Li₂F (lithium fluoride) (space group P-3m1, no. 164), uniaxially strained by -1.6% along [11-20] / PET-OMAD-S (machine-learned potential) / strain energy Es: 0.763 meV per atom / applied uniaxial stress (σ > 0 for tension): -1.349 GPa